Calculations on Nb diffusing interstitially in ruthenium monosilicide (RuSi) (Pm-3m) with r²SCAN yield a magnetic moment of Nb (in the lowest state) of 0 μB, a relaxation volume (in the lowest state) of 32.6 Å³, a shortest Nb-Si distance (in the lowest state) of 2.57 Å and a shortest Nb-Ru distance (in the lowest state) of 2.65 Å.